At the vdW-DF3-opt2 level, the titanium niobium tantalum nitride TiNb2Ta2N5 [P3m1] shows a density of electronic states g(E) within roughly 0.2 eV on either side of the Fermi level of 0.297 states/eV per atom.

At the r²SCAN level, the magnesium cadmium zinc oxide MgCdZn2O4 [R3m] shows a ΔH_f of -1.78 eV/atom.